First-principles data

According to ωB97M-V//ωB97X-D3(BJ), the gas-phase reaction H2O + SiCl(OSiH3)3 → HCl + Si(OH)(OSiH3)3 (second reactant: a molecular model of a chloride; surface modeled: silica) (remark: not checked against measurements) has a Gibbs energy of reaction at 100 °C and 1 bar of -14.6 kJ/mol, a Gibbs energy of reaction at 200 °C and 1 bar of -15.2 kJ/mol, a Gibbs energy of reaction at 300 °C and 1 bar of -16.0 kJ/mol and a Gibbs energy of reaction at 400 °C and 1 bar of -16.9 kJ/mol.
According to ωB97M-V//ωB97X-D3(BJ), the gas-phase reaction MoCl5 + Si(OCH3)(OSiH3)3 → Mo(CH3O)Cl4 + SiCl(OSiH3)3 (second reactant: a molecular model of a methoxy group; surface modeled: silica) (remark: not checked against measurements) has a Gibbs energy of reaction at 100 °C and 1 bar of -30.7 kJ/mol, a Gibbs energy of reaction at 200 °C and 1 bar of -30.9 kJ/mol, a Gibbs energy of reaction at 300 °C and 1 bar of -31.2 kJ/mol and a Gibbs energy of reaction at 400 °C and 1 bar of -31.4 kJ/mol.
According to ωB97M-V//ωB97X-D3(BJ), the gas-phase protolysis Pt(MeCp)(CH3)3 + N2H4 → Pt(NH2NH)(MeCp)(CH3)2 + CH4 (remark: this method missed its lab check on transition metals' reaction enthalpies) has a Gibbs energy of reaction at 100 °C and 1 bar of 14.8 kJ/mol, a Gibbs energy of reaction at 200 °C and 1 bar of 18.0 kJ/mol, a Gibbs energy of reaction at 300 °C and 1 bar of 21.1 kJ/mol and a Gibbs energy of reaction at 400 °C and 1 bar of 24.2 kJ/mol.
According to ωB97M-V//ωB97X-D3(BJ), the gas-phase oxidative addition WCp2 + CH4 → WH(CH3)Cp2 (remark: this method missed its lab check on transition metals' reaction enthalpies; strong spin-orbit coupling is left out) has a Gibbs energy of reaction at 100 °C and 1 bar of -14.0 kJ/mol, a Gibbs energy of reaction at 200 °C and 1 bar of 1.3 kJ/mol, a Gibbs energy of reaction at 300 °C and 1 bar of 16.3 kJ/mol and a Gibbs energy of reaction at 400 °C and 1 bar of 31.0 kJ/mol.